Crystal & Case & Theory & Remark & Contribution of layer 5 from the bottom to the conduction band minimum [%] & Contribution of layer 6 from the bottom to the conduction band minimum [%] \\
\hline
a 6-layer stack of MoS2 in AbA BcB AbA CaC AbA BcB stacking & sites lettered from the bottom, anions in capitals & HSE06 on r2SCAN+rVV10 geometries & not checked against measurements & 0.00 & 0.00 \\